First-principles data

Formula; Symmetry; Method; Atomic volume [Å^3/atom]
Mn4AlSnGe; P1; r2SCAN meta-GGA; 16.3
Ru2VO7; P21/c; r2SCAN+rVV10; 10.3